{"compound": "the aqueous cleavage of the Si-N bond of Si(NH2)2F-NHSiH3 (a cluster model of silicon nitride) by water (helped by H3PO4)", "system": "3 further explicit waters, etchant at 1 mol/L, associative path", "method": "r2SCAN-D4/SMD//B3LYP-D4", "remark": "this method missed its lab check", "Gibbs free energy change ΔG from the free reactants to the 6th intermediate (adduct) at 25 °C [kJ/mol]": -48.2, "Gibbs energy of the seventh transition state relative to the separated reactants (2 H transfers, 25 °C) [kJ/mol]": -45.8, "ΔG(INT7) vs. separated reactants (adduct, 25 °C) [kJ/mol]": -84.9, "Gibbs energy of the eighth transition state relative to the separated reactants (Si-N breaks, 25 °C) [kJ/mol]": -50.9, "free energy of the product complex with respect to the isolated reactants at 25 °C [kJ/mol]": -100.3}